DFT results

The (010) surface plane of NbVP$_2$ (space group Imm2, orthorhombic) (thickness t = 8.2 Å) was studied in PET-MAD-S 1.6 (machine-learned potential), where its specific surface energy equals 2.8 J m⁻².
zinc silicon nitride (space group P3m1, trigonal) was studied in DFT (PBE), where its unit-cell edge length a equals 3.070 angstrom, its unit cell dimension c equals 5.266 angstrom, its crystallographic density D$_x$ equals 4.692 g cm⁻³, its average nearest-neighbor distance equals 1.791 angstrom and its shortest interatomic distance equals 1.658 angstrom.
The (11$\bar{2}$0) surface plane of C$_3$Si$_5$ (space group R3m, rhombohedral) (thickness t = 4.8 Å) was studied in non-SCC DFTB (tight binding), where its specific surface energy equals 1.5 J m⁻².
MgZr2O5 (space group Cmcm) was studied in PW91, where its computed E$_g$ equals 4.4 eV.
Within DFT-LDA, the (010) surface plane of Pt$_3$Se$_4$Te$_2$ (space group C2/m, monoclinic) (thickness t = 7.7 Å) is found to have a DOS near E$_F$ (about ±0.2 eV) of 0.511 states/eV per atom.
The (11-20) surface of LaY (space group P-6m2) (5.4 Å film) was studied in DFT (PBEsol), where its workfunction equals 2.9 eV.
Ga4TeSe3 (space group P2/m) was studied in DFT-LDA, where its directionally averaged hole effective mass (harmonic mean) equals 0.185 m_0.
Within rev-vdW-DF2, germanium diselenide (space group P$\bar{3}$m1, trigonal) is found to have a unit-cell edge length a of 3.624 angstrom and a unit cell dimension c of 6.061 angstrom.
A free-standing 2D crystal of 3R-tungsten disulfide (space group R3m, rhombohedral) (2 monolayers) was studied in DFT (PBE) (remark: doubtful), where its electron affinity χ equals 3.7 eV.
Within GLLB-SC, a sheet of Ga2SeS (space group P63mc) (3 layers) is found to have an electron effective mass of 0.46 m_0.
Within DFT (PBEsol), the (110) surface plane of TiCoNiAl (space group P4mm, tetragonal) (thickness t = 8.4 Å) is found to have a DOS near E$_F$ (about ±0.2 eV) of 0.760 states/eV per atom.
Within DFT (PBEsol), an In-for-Si substitution (InSi) (site 1 of 7) in SnSi$_7$ (space group P3m1, trigonal) (1 of 28 replaced) is found to have a substitutional energy of 0.9 eV.
A Zr-for-Ta substitution (ZrTa) in TiTaNb$_2$N$_4$ (space group P3m1, trigonal) (1 of 4 replaced) was studied in r2SCAN meta-GGA, where its substitutional energy equals -0.9 eV.
Within DFT (PBEsol), a Ge-for-As substitution (GeAs) in Mg$_2$AsH (space group P4/mmm, tetragonal) (1 of 8 replaced) is found to have a DOS near E$_F$ (about ±0.4 eV) of 0.126 states/eV per atom.
A neutral Al-site vacancy (VAl) in ruthenium aluminide (space group R$\bar{3}$m, rhombohedral) (biaxially strained by -1.5% in the (111) plane, supercell of 32 atoms, ruthenium-rich) was studied in PET-OMat-S (machine-learned potential), where its defect formation enthalpy ΔH$_f$ equals 2.5 eV.
Within PET-OMat-S (machine-learned potential), MgZnS$_2$ (space group P$\bar{4}$m2, tetragonal) is found to have a V/N of 22 A^3/atom.
A free-standing 2D crystal of Zn$_3$SiSe (space group P3m1, trigonal) (2 monolayers) was studied in rev-vdW-DF2 (remark: doubtful), where its workfunction equals 4.8 eV.
Si$_2$CO$_6$ (space group C2, monoclinic) was studied in HSE06@PBE, where its computed widest gap in the density of states around E$_F$ equals 8.130 eV and its computed energy separation between the highest filled and lowest empty states equals 8.130 eV.
The (100) surface plane of Ta$_2$AsP (space group Imm2, orthorhombic) (thickness t = 8.4 Å) was studied in DFT (PBE), where its average nearest-neighbor distance equals 2.502 angstrom, its distance between the top and bottom atomic planes of the slab equals 7.150 angstrom and its shortest interatomic distance equals 2.360 angstrom.
Within r2SCAN meta-GGA, Al$_2$GaP$_3$ (space group Cmc2$_1$, orthorhombic) is found to have an E$_{mix}$ (ref. GaP and AlP, both P63mc) of 3.070 meV per atom.
Within WC, the (001) surface plane of TaW$_2$Mo (space group C2/c, monoclinic) (thickness t = 4.5 Å) is found to have a workfunction of 4.4 eV.
The (100) surface plane of Ti$_2$CSi (space group Imm2, orthorhombic) (thickness t = 4.4 Å) was studied in DFT (PBEsol), where its computed E$_g$ equals 0.0 eV.
A slab model of the (001) surface of NiFe (approx. thickness: 9 Å, orientation: {110} (parent cubic basis), substitution: Cu for outermost Fe) was studied in DFT (PBE), where its workfunction equals 4.5 eV.
A Cr-for-Mo substitution (CrMo) in NbMoS$_2$Se$_2$ (space group P$\bar{6}$m2, hexagonal) (1 of 4 replaced) was studied in GFN1-xTB (tight binding) (remark: doubtful: it relaxed to a cell whose proportions differ from the given one's by over 8%), where its DOS near E$_F$ (about ±0.4 eV) equals 0.726 states/eV per atom.
Within DFT-LDA, the (110) surface plane of AuCuAl$_4$ (space group Cmme, orthorhombic) (thickness t = 11.0 Å) (remark: doubtful: it includes the strain energy of another functional's geometry) is found to have a specific surface energy of 1.1 J m⁻².
A C-for-N substitution (CN) (site 1 of 2) in phenacite-type germanium nitride (1 of 16 replaced) was studied in MACE-MPA-0 (machine-learned potential), where its substitutional energy equals 2.3 eV.
An As-for-S substitution (AsS) in Al$_4$Se$_3$S (space group P3m1, trigonal) (25% As doping) was studied in DFT-LDA, where its largest local spin magnetic moment μ$_{spin}$ equals 0.321 μ_B.
The (110) surface of CdO (space group Fm-3m) (10.0 Å film) was studied in DFT (PBEsol), where its specific surface energy equals 1.4 J m⁻². Experimentally, CdO (Fm-3m) has a mean surface energy of 0.5 J/m² (rough surface enthalpy from heat of dissolution of powder, heat of solution calorimetry).
LiB2C4 (space group Amm2) was studied in PET-OMAD-S (machine-learned potential), where its K$_0$ equals 112 GPa.
The (0001) surface plane of epsilon-iron (thickness t = 3.8 Å) was studied in rSCAN (remark: doubtful), where its DOS near E$_F$ (about ±0.2 eV) equals 1.873 states/eV per atom.
AuCuSn$_2$ (space group P3m1, trigonal) was studied in MS2, where its DOS near E$_F$ (about ±0.4 eV) equals 0.330 states/eV per atom.
A free-standing 2D crystal of chromium silicon telluride (space group R$\bar{3}$, rhombohedral) (1L nanosheet) was studied in DFT-LDA, where its valence band maximum below the vacuum level equals 5.2 eV.